compound; symmetry; theory; enthalpy of formation [eV atom⁻¹]
LaBO3 (lanthanum orthoborate); C2/c; r2SCAN; -3.31